Computed values

When CuAgAl2Se2Te2 in P1 is calculated with r2SCAN, the cell volume per atom is 25.9 Å³/atom.

We ran r2SCAN on Ba₂LiMgAu₄Zn₄ in No. 12 and found that its cell volume per atom is 22.2 Å³/atom.

When CaCd₃F₈ in No. 221 is calculated with r2SCAN, the cell volume per atom is 13.2 Å³/atom.

When RuCu₈ in No. 139 (at 12 GPa) is calculated with r2SCAN+SOC, the cell volume per atom is 11.1 Å³/atom.

When AuMg₂GaO₄ in No. 121 is calculated with HSE06, the cell volume per atom is 12.7 Å³/atom.

We ran SevenNet-l3i5+D3(BJ) (machine-learned potential) on Cd₄ZnS₅ in No. 160 and found that its cell volume per atom is 24.0 Å³/atom.

When Ba₂HfTaO₆ in No. 225 is calculated with PBEsol, the cell volume per atom is 13.9 Å³/atom.

When In₃Ga₂Al₂Sb₇ in No. 160 is calculated with r2SCAN, the cell volume per atom is 31.7 Å³/atom.